Computed values

Within r2SCAN, a defect pair of an O vacancy and a H interstitial in monoclinic ZrO₂ (charge -1, on the O site with 4 Zr at 2.15 to 2.27 Å) is found to have a Bader charge on a single Zr atom at 2.9 Å from the defect centre of 2.17 e, a Bader charge on a single O atom at 2.9 Å from the defect centre of -1.32 e, a Bader charge on a single O atom at 3.0 Å from the defect centre of -1.37 e, a Bader charge on a single O atom at 3.1 Å from the defect centre of -1.30 e, a partial charge q from Bader analysis of one O atom 3.2 Å away from the defect center, the lower in signed value of 2 types there of -1.38 e and a net Bader charge of one oxygen atom located 3.2 Å from the center of the defect, for the higher-valued of 2 kinds of site there of -1.29 e.